DFT (PBE) predicts that ordered ZnTe₀.₇₅Se₀.₂₅ (P4̄3m) has an atomic volume of 28.0 Å³ per atom.
DFT (PBE) predicts that the (110) surface of VNiSi (F-43m) (7.8 Å film) has a maximum site-projected spin moment of 0.000 Bohr magnetons.
DFT (LDA) predicts that the S_As defect (site 3 of 7) in indium gallium aluminum arsenide (In₃GaAl₃As₇) (Cm) (on 1 of 21 sublattice sites) (remark: doubtful: it includes the strain energy of another functional's geometry) has a substitution energy of -0.09 eV.
DFT (r2SCAN) gives ordered SnPbPBr₀.₅Cl₀.₅ (P2/m) a ΔHf of -0.43 eV atom⁻¹.
DFT (r2SCAN) gives the O_C defect in a sheet of C (on 1 of 32 sublattice sites) an a-axis length of 2.458 Å, an out-of-plane distance between the outermost atoms of 0.000 Å, a doped-site bond distance d_avg, averaged over the 3 nearest neighbours of 1.484 Å and a per-atom area change ΔA/A0 of -0.007 %.
DFT (PBE) gives the O_N defect (next to 2 Al and 4 Sc) in ordered Al₀.₂Sc₀.₈N (I4/m) (on 1 of 15 sublattice sites) (remark: doubtful: it includes the strain energy of another functional's geometry) a substitution energy of -3.06 eV.
DFT (PBEsol) gives ordered Hg₀.₆Zn₀.₄Se₀.₂Te₀.₈ (R3m) an atomic volume of 30.7 Å³ per atom.
PET-OMat-S+D3(BJ) (machine-learned potential) gives a (100) slab of ordered In₀.₅Al₀.₅P (P4̄m2) (d_slab = 10.0 Å) a surface energy γ of 0.96 J m⁻².